When interstitial H in amorphous In-Ga-Zn oxide (In:Ga:Zn = 2:1:2) (161-atom sample no. 5) is calculated with HSE06 (remark: a learned potential made the glass; not checked against measurements; the RPA puts such levels lower in energy), the transition level below conduction band (+1/-1, between each charge's most stable site, counting only the hydride at -1) is -0.97 eV.

When a peroxide center from intrinsic hole trapping (q = +2) in amorphous indium-gallium-zinc oxide with a metal atom ratio of 2:1:1 (residing within a few Å of an O atom with states at the top of the valence band, original first shell: Zn at 1.90 Å, Ga at 1.97 Å, In at 2.05 Å) is calculated with r2SCAN (remark: a learned potential made the glass; not checked against measurements, and a related check on crystals missed; a single hole may be bound too weakly; one site in one model; the holes would rather be in the valence band), the transition level below conduction band (+2/+1) is 1.34 eV and the transition level above valence band (+2/+1) is -0.02 eV.

We ran HSE06 (relaxed in HSE06) on vacant O site in amorphous In–Ga–Zn oxide (In:Ga:Zn = 1:2:1) (sample #7, 171 atoms) (remark: a learned potential made the glass; not checked against measurements; the RPA puts such levels lower in energy) and found that its transition level below conduction band (+2/0, between each charge's most stable site) is -0.12 eV.

We ran DD-PBE0 on a-InGaZnO (In:Ga:Zn = 2:2:1) with one O atom replaced by F (where the host O had bonds of 1.93, 2.09, 2.15 and 2.15 Å to Ga, In, Zn and In, respectively) (remark: a learned potential made the glass; not checked against measurements; one site in one model; includes a lasting rearrangement of the glass) and found that its transition level below conduction band (+1/-1) is -0.25 eV.